Simulation summary

With MACE-MPA-0 (machine-learned potential), we obtain for monoclinic Cu2SiS3 [Cc] (+1.8% shear strain between [010] and [100]) a strain-induced change in total energy of 0.667 meV/atom and a shearing stress (τ) of 0.667 GPa.
Calculations on Ag2 Cd1 S4 Si1 [Pmn21, #31] ((010) plane strained biaxially by +1.2%) with DFT (r2SCAN) yield a strain-induced change in total energy of 1.438 meV/atom and a ⟨σ∥⟩ (tension positive) of 0.874 GPa.